Computed values

Compound & Space group & Method & ΔHf [eV atom⁻¹] & experiment \\
\hline
scandium hafnium nitride Sc3Hf3N5 & Cm, monoclinic & r2SCAN & -1.93 & - \\
NiAs-type barium oxide & - & HSE06 & -2.53 & BaO (NaCl type, Fm-3m): formation enthalpy -553.5 kJ/mol (298 K) \\
Al15Cu16SbSe16S16 & C2, monoclinic & r²SCANh & -0.85 & - \\
MnIr3 intermetallic & I4/mmm, tetragonal & r2SCAN & -0.24 & - \\
silver rhodium sulfide AgRhS2 & P21/m, monoclinic & r²SCANh & -0.54 & - \\
titanium vanadium oxide Ti2V4O9 & C2/c, monoclinic & r²SCAN+U+rVV10 & -2.77 & - \\
Zn7La8C8As & Cm, monoclinic & r2SCAN & -0.44 & - \\
Sn8TiZn7Cu16Se24S8 & P1, triclinic & r2SCAN & -0.50 & - \\
AsSO4F3 & P212121 & HSE06+D3 & -1.56 & - \\
Er2Al intermetallic & Pnma, orthorhombic & r2SCAN & -0.35 & - \\
Ag5SiO4 & Pnnm, orthorhombic & HSE06 & -0.89 & - \\
LuWO4 & Cmmm & r²SCAN+U & -2.92 & - \\
Ag16Cu8P8PoS31 & P1 & r2SCAN & -0.27 & - \\
Sc3GeN2 & P63/mmc, hexagonal & r2SCAN & -1.70 & - \\
TiNb4Mo3 intermetallic & Im-3m, cubic & r2SCAN & -0.07 & - \\
NiIr3 intermetallic & I4/mmm, tetragonal & r2SCAN & 0.01 & - \\